Calculated properties

transition-state theory on r2SCAN+rVV10 predicts that the reaction C-H* + RuO4 → C-(RuO4·H)* on α-cristobalite SiO2(101) with 4.9 OCH3 per nm² (1.63 nm² cell, gas at 10 Pa) (remark: this method missed its lab check on sticking probabilities) has a log10 of the net turnover frequency in s⁻¹ at 150 °C, neglecting competing reactions of -5.0, a log10 of the net turnover frequency in s⁻¹ at 250 °C, neglecting competing reactions of -4.1, a log10 of the net turnover frequency in s⁻¹ at 350 °C, neglecting competing reactions of -3.5 and a log10 of the net turnover frequency in s⁻¹ at 450 °C, neglecting competing reactions of -3.1.
transition-state theory on optB88-vdW//r2SCAN+rVV10 predicts that the reaction [C5H7O2]* + Ru(cymene)(chd) → [C5H7O2]Ru(cymene)* + chd (Ru(cymene)(chd) = (1,3-cyclohexadiene)(p-cymene)ruthenium) at a full inhibitor layer of acetylacetone (enol) (bound by Hacac → C5H7O2* + ½ H2; 2.5 per nm²) on bare Ru(0001) surface (1.57 nm² slab cell, gas phase at 10 Pa) (remark: not checked against measurements; from a constrained structure, not a true saddle; other bonds change too; the products lie above the transition state; with estimated vibrations) has a log10 of the net turnover frequency in s⁻¹ at 150 °C, neglecting competing reactions of -21.6, a log10 of the net turnover frequency in s⁻¹ at 250 °C, neglecting competing reactions of -17.1 and a log10 of the net turnover frequency in s⁻¹ at 350 °C, neglecting competing reactions of -14.1.
transition-state theory on optB88-vdW//r2SCAN+rVV10 gives the reaction HfCl4 → HfCl3* + Cl* at a full inhibitor layer of benzoic acid (bound by PhCOOH → C7H5O2* + ½ H2; 2.0 per nm²), less one molecule per cell, on bare W(110) surface (1.48 nm² slab cell, gas phase at 10 Pa) (remark: not checked against measurements; the product can fall back, so it assumes a further step that takes 1 s; with estimated vibrations) a log10 of the net turnover frequency in s⁻¹ at 150 °C, neglecting competing reactions of -4.9, a log10 of the net turnover frequency in s⁻¹ at 250 °C, neglecting competing reactions of -3.9 and a log10 of the net turnover frequency in s⁻¹ at 350 °C, neglecting competing reactions of -3.2.
transition-state theory on r2SCAN+rVV10 gives the reaction [C4H9S]* + LaCp3 → C5H5* + [C4H9S]La(C5H5)2 (LaCp3 = tris(cyclopentadienyl)lanthanum) at a full inhibitor layer of butanethiol (bound by BuSH → C4H9S* + ½ H2; 5.6 per nm²), less one molecule per cell, on bare TiN(100) (1.78 nm² cell, gas at 10 Pa) (remark: not checked against measurements; from a constrained structure, not a true saddle; in the adsorbed product the ligand only bridges to the surface; other bonds change too; the reference layer relaxed to a lower form; the separated products may be too high; the top may be a constrained point on the way into the layer; with estimated vibrations) a log10 of the net turnover frequency in s⁻¹ at 150 °C, neglecting competing reactions of -11.8, a log10 of the net turnover frequency in s⁻¹ at 250 °C, neglecting competing reactions of -9.8 and a log10 of the net turnover frequency in s⁻¹ at 350 °C, neglecting competing reactions of -8.4.
transition-state theory on optB88-vdW//r2SCAN+rVV10 predicts that the reaction Hf(NO3)4 → Hf(NO3)3* + NO3* at a full inhibitor layer of acetic acid (bound by AcOH + OH* → C2H3O2* + H2O; 6.7 per nm²) on amorphous HfO2 surface bearing 6.7 OH groups per nm² (1.19 nm² slab cell, gas phase at 10 Pa) (remark: not checked against measurements; a higher saddle may lie on the way; a surface atom is drawn up, over an unknown barrier; no saddle was found; one patch of a glass that a learned potential made; the product can fall back, so it assumes a further step that takes 1 s; the products lie above the transition state; with estimated vibrations) has a log10 of the net turnover frequency in s⁻¹ at 150 °C, neglecting competing reactions of -25.3, a log10 of the net turnover frequency in s⁻¹ at 250 °C, neglecting competing reactions of -20.6 and a log10 of the net turnover frequency in s⁻¹ at 350 °C, neglecting competing reactions of -19.4.
transition-state theory on r2SCAN+rVV10 gives the reaction [C6H6N]* + TiBr4 → Br* + [C6H6N]TiBr3 at a full inhibitor layer of aniline (bound by aniline → C6H6N* + ½ H2; 5.4 per nm²) on bare Cu(111) surface (1.48 nm² slab cell, gas phase at 10 Pa) (remark: not checked against measurements; a lower path may exist; from a constrained structure, not a true saddle; the final products' energy is unknown; with estimated vibrations) a log10 of the net turnover frequency in s⁻¹ at 250 °C, neglecting competing reactions of -55.9, a log10 of the net turnover frequency in s⁻¹ at 400 °C, neglecting competing reactions of -43.5 and a log10 of the net turnover frequency in s⁻¹ at 550 °C, neglecting competing reactions of -35.6.
transition-state theory on rev-vdW-DF2//r2SCAN+rVV10 gives the reaction C6H11O* + H2O → C6H12O + OH* at a full inhibitor layer of 3-hexyne (bound by hexyne + H* → C6H11*; 2.7 per nm²) on amorphous WO3, OH coverage 4.1 nm⁻² (native WOx model) (1.46 nm² slab cell, gas phase at 10 Pa) (remark: r2SCAN+rVV10 missed its lab check on layers' densities and losses; one patch of a glass that a learned potential made; the loss may only thin the layer) a log10 of the net turnover frequency in s⁻¹ at 150 °C, neglecting competing reactions of -13.2, a log10 of the net turnover frequency in s⁻¹ at 250 °C, neglecting competing reactions of -10.6, a log10 of the net turnover frequency in s⁻¹ at 350 °C, neglecting competing reactions of -8.9 and a log10 of the net turnover frequency in s⁻¹ at 450 °C, neglecting competing reactions of -7.6.
transition-state theory on ωB97M-V//r2SCAN+rVV10 gives the reaction [C4H9S]* + Ru(tmm)(CO)3 → [C4H9S]Ru(tmm)(CO)2* + CO (Ru(tmm)(CO)3 = tricarbonyl(trimethylenemethane)ruthenium) at a full inhibitor layer of butanethiol (bound by BuSH + OH* → C4H9S* + H2O; 5.8 per nm²) on hydroxylated hexagonal La2O3(0001) slab with a surface OH concentration of 10.0 nm⁻² (1.20 nm² slab cell, gas phase at 10 Pa) (remark: not checked against measurements; from a constrained structure, not a true saddle; the final products' energy is unknown; the slab has a lower form; the surface has many forms, and lower ones may exist; with estimated vibrations) a log10 of the net turnover frequency in s⁻¹ at 150 °C, neglecting competing reactions of -70.4, a log10 of the net turnover frequency in s⁻¹ at 250 °C, neglecting competing reactions of -57.2 and a log10 of the net turnover frequency in s⁻¹ at 350 °C, neglecting competing reactions of -48.2.
transition-state theory on ωB97M-V//r2SCAN+rVV10 gives the reaction O-H* + InCp → O-In* + CpH (InCp = (cyclopentadienyl)indium) at a full inhibitor layer of (dimethylamino)trimethylsilane (bound by SiMe3(NMe2) + H* → SiC3H9* + C2H7N; 2.7 per nm²) on amorphous Al2O3 surface bearing 7.2 OH groups per nm² (1.11 nm² slab cell, gas phase at 10 Pa) (remark: not checked against measurements; one patch of a glass that a learned potential made; the slab has a lower form; with estimated vibrations) a log10 of the net turnover frequency in s⁻¹ at 150 °C, neglecting competing reactions of -3.1, a log10 of the net turnover frequency in s⁻¹ at 250 °C, neglecting competing reactions of -2.5 and a log10 of the net turnover frequency in s⁻¹ at 350 °C, neglecting competing reactions of -2.0.
transition-state theory on HSE06-D3(BJ)//r2SCAN+rVV10 gives the reaction O-H* + MoF6 → O-MoF5* + HF (with that O pulled off the surface in the product's settled form) on hydroxylated w-ZnO(0001) with 5.6 bridging OH nm⁻² (1.08 nm² slab cell, gas phase at 10 Pa) (remark: r2SCAN+rVV10 missed its lab check on sticking probabilities; includes a rearrangement of the surface; the polar slab has an unscreened field; the saddle may be that of another motion) a log10 of the net turnover frequency in s⁻¹ at 150 °C, neglecting competing reactions of 3.7, a log10 of the net turnover frequency in s⁻¹ at 250 °C, neglecting competing reactions of 4.2, a log10 of the net turnover frequency in s⁻¹ at 350 °C, neglecting competing reactions of 4.2 and a log10 of the net turnover frequency in s⁻¹ at 450 °C, neglecting competing reactions of 4.1.
transition-state theory on rev-vdW-DF2//r2SCAN+rVV10 predicts that the reaction Ru(tmm)(CO)3 → C7H5O3Ru* + H* (by C-H scission; Ru(tmm)(CO)3 = tricarbonyl(trimethylenemethane)ruthenium) on bare Ta(110) surface (1.23 nm² slab cell, gas phase at 10 Pa) (remark: this method missed its lab check on sticking probabilities; the adsorbed molecule has a nearly broken bond) has a log10 of the net turnover frequency in s⁻¹ at 150 °C, neglecting competing reactions of 4.2, a log10 of the net turnover frequency in s⁻¹ at 250 °C, neglecting competing reactions of 4.2, a log10 of the net turnover frequency in s⁻¹ at 350 °C, neglecting competing reactions of 4.1 and a log10 of the net turnover frequency in s⁻¹ at 450 °C, neglecting competing reactions of 4.1.
transition-state theory on r2SCAN+rVV10 gives the reaction [C8H17O3P]H* + MoO2Cl2 → [C8H17O3P]MoOCl2(OH)* at a full inhibitor layer of octylphosphonic acid (bound by OctPO3H2 → PC8H18O3* + ½ H2; 5.9 per nm²), less one molecule per cell, on bare Mo(110) surface (1.54 nm² slab cell, gas phase at 10 Pa) (remark: not checked against measurements; an unconfirmed saddle; other bonds change too; the product can fall back, so it assumes a further step that takes 1 s; the reference layer relaxed to a lower form; with estimated vibrations) a log10 of the net turnover frequency in s⁻¹ at 250 °C, neglecting competing reactions of -7.5, a log10 of the net turnover frequency in s⁻¹ at 400 °C, neglecting competing reactions of -9.0 and a log10 of the net turnover frequency in s⁻¹ at 550 °C, neglecting competing reactions of -9.9.